WC run on In3Al2GaSe6, sheet (remark: doubtful) finished: CBM depth below vacuum = 4.3 eV
PBEsol run on GeSb2O6 [R3], on the lattice of SnSb2O6 finished: C33 = 175.0 GPa, C44 = 27.56 GPa, Poisson's ratio (Hill) = 0.205, longitudinal acoustic velocity (polycrystalline average) = 3.946 km s⁻¹, isotropic aggregate VS = 2.405 km s⁻¹, Debye temperature from elastic wave velocities = 320.4 K